Within optB86b-vdW on r2SCAN geometries, Ag impurity in rhodium silicide (Pnma, No. 62) (rich limits from the elemental reference phases or the onset of spontaneous vacancy formation, neglecting secondary compound phases) (remark: the same calculation in r2SCAN missed its lab check; this route is in doubt) is found to have a Rh-rich equilibrium activation enthalpy of diffusion via V_Rh, with its most stable site as the zero of energy of 5.81 eV and a Si-rich equilibrium activation enthalpy of diffusion via V_Rh, with its most stable site as the zero of energy of 3.82 eV.